When phosphorus trapped by the aluminum vacancy in AlTiN2 (I4_1/amd) (P with 3 N neighbours, one Ti atom relocated onto the Al sublattice, energy includes vacancy creation, P sourced from PH3 with H2 evolved, removed Al to its pure element) is calculated with r2SCAN (remark: not checked against measurements), the solution energy without ZPE correction is 5.00 eV and the zero-point-corrected energy of solution ΔE_sol is 4.83 eV. We ran PBEsol on r2SCAN geometries on a Sc substitutional on Ni in nickel disilicide (NiSi2) (Fm-3m) (chemical potentials bounded by the elemental phases or spontaneous vacancy formation, competing compounds not considered) (remark: not checked against measurements) and found that its solution energy of Sc under Ni-rich conditions, relative to bulk Sc is 3.25 eV and its solution energy of Sc under Si-rich conditions, relative to bulk Sc is 1.89 eV. We ran PBEsol on r2SCAN geometries on a Ca substitutional on Si in nickel monosilicide (NiSi) (Pnma) (chemical potentials bounded by the elemental phases or spontaneous vacancy formation, competing compounds not considered) (remark: not checked against measurements) and found that its solution energy of Ca under Ni-rich conditions, relative to bulk Ca is 0.74 eV and its solution energy of Ca under Si-rich conditions, relative to bulk Ca is 1.92 eV. We ran optB86b-vdW on r2SCAN geometries on a Cr substitutional on Si in niobium disilicide (NbSi2) (P6_222) (chemical potentials bounded by the elemental phases or spontaneous vacancy formation, competing compounds not considered) (remark: not checked against measurements) and found that its solution energy of Cr under Nb-rich conditions, relative to bulk Cr is 1.24 eV and its solution energy of Cr under Si-rich conditions, relative to bulk Cr is 2.04 eV. When a Mn substitutional on Al in AlMo3 (Pm-3n) (chemical potentials bounded by the elemental phases or spontaneous vacancy formation, competing compounds not considered) is calculated with r2SCAN (remark: not checked against measurements), the solution energy of Mn under Mo-rich conditions, relative to bulk Mn is 0.24 eV and the solution energy of Mn under Al-rich conditions, relative to bulk Mn is 1.27 eV. We ran r2SCAN on an extra Y atom in amorphous HfO2 (charge +3, Fermi level at mid-gap, mean over cells' lowest sites) (remark: not checked against measurements; a learned potential made the glass; the glass settled further in some cells) and found that its E_sol (ref. bulk Y) is -5.02 eV and its solution energy relative to an isolated Y atom is -9.13 eV. When an Ar interstitial in iridium oxide (IrO2) (P4_2/mnm) (preferred site, Ar with 6 O and 6 Ir as neighbors, referenced to gas-phase Ar) is calculated with PBEsol on rescaled r2SCAN geometries (remark: not checked against measurements), the solution energy without ZPE correction is 8.65 eV and the zero-point-corrected dissolution energy (zero-point term from r²SCAN) is 8.72 eV. When one N2 molecule in amorphous HfAl2O5 network (min.-energy site, 1 cell, d(center–nearest atom) = 2.13 Å in pristine glass, min. contact d(N···Al) = 2.20 Å) is calculated with r2SCAN on r2SCAN+rVV10 geometries (remark: not checked against measurements; a learned potential made the glass; bonds of the glass change; for the intact gas, which may also react with the glass), the gas insertion energy E_ins (w.r.t. the free gas, negative for binding) is 2.15 eV. When a Ni substitutional on Al in AlTi2C (P6_3/mmc) is calculated with PBEsol on r2SCAN geometries (remark: not checked against measurements), the solution energy of Ni relative to bulk Ni and bulk Al is 1.54 eV. We ran RPBE on rescaled r2SCAN geometries on carbon trapped by the tungsten vacancy in tungsten disilicide (WSi2) (I4/mmm) (C with 5 Si neighbors, incl. vacancy formation, μ_C from diamond, μ_W from pure W) (remark: not checked against measurements; vacancy energies converge slowly with the cell's size in this crystal) and found that its solution energy without ZPE correction is 5.54 eV. When a Sc substitutional on Au in purple plague (AuAl2) (Fm-3m) is calculated with PBEsol on r2SCAN geometries (remark: not checked against measurements), the solution energy of Sc relative to bulk Sc and bulk Au is 2.97 eV. We ran optB86b-vdW on r2SCAN geometries on Mn on N's site in Ti2AlN (P63/mmc) (remark: not checked against measurements) and found that its Mn impurity formation energy, referenced to bulk Mn and N2 is 7.82 eV.